Sr2LaRuO6 in R-3, Ca-on-La substitution, 1 in 4; r2SCAN+D3(BJ) (remark: not the ground state); largest spin moment on one atom: 1.498 μB
SnGeSTe in Cm; PBE (remark: without LO-TO splitting); top optical phonon: 194 cm-1
(010) TaW surface in Cmmm, 11.6 Å thick film; RPBE (remark: doubtful: it includes the strain energy of another functional's geometry); surface energy: 2.5 J/m2
NbSe2 in P63/mmc, sheet, 1 layer; PET-MAD-S 1.6 (machine-learned potential) (remark: doubtful: it includes the strain energy of another functional's geometry); energy of formation: -1.0 eV/atom
CdHgS$_{2}$, (11$\bar{2}$0) surface slab, ≈8 Å thick, S → Te substitution at the outermost S sites; PBEsol; ionization energy: 5.4 eV
Fe3Ni2, (001) film, about 13 Å thick ({100} on the underlying tetragonal axes), with Co for the outermost Ni; PBEsol; work function: 4.3 eV
(100) HfZrAu$_{4}$ surface in C2/m, 8.7 Å thick film; PBE (remark: doubtful: it includes the strain energy of another functional's geometry); surface energy: 1.6 J/m2
(11$\bar{2}$0) trigonal LN surface, 5.1 Å thick film; PBE; electron affinity: 2.7 eV; vs lab value: LiNbO3 (R3c): electron affinity 1.5 eV
(11$\bar{2}$0) CoNiCu surface in P3m1, 4.9 Å thick film; PBE; density of states within about 0.2 eV of the Fermi level: 1.112 states/eV per atom; spin polarisation near the Fermi level: -70.99 %; largest spin moment on one atom: 1.910 μB
(001) rock-salt silver(I) chloride surface in Fm$\bar{3}$m, 16.8 Å thick film; PBE; surface energy: 0.1 J/m2
(11$\bar{2}$0) Mg$_{3}$STe$_{2}$ surface in P$\bar{3}$m1, 4.0 Å thick film; WC; ionization energy: 5.2 eV
Cd3S2Se in P-3m1; r2SCAN+D4 (remark: doubtful: it includes the strain energy of another functional's geometry); energy of formation: -0.8 eV/atom
Ti4H5 in P-42m, neutral H vacancy (site 1 of 3), 36-atom cell, H-rich; MACE-MPA-0 (machine-learned potential); defect formation energy: 1.0 eV
ZnSnBr$_{6}$, free-standing 2D crystal; rSCAN; electron affinity: 5.0 eV
TiCrO4 in Pmn21, (100) surface, 5.8 Å film; PBEsol; net moment: 0.3 μB/atom
BiTaSe4 in Cm, sheet, 2 layers; PBE+D3(BJ); mean distance to the nearest neighbour: 2.630 Å; height between the outermost atoms: 9.764 Å; mean spacing of the layers: 6.244 Å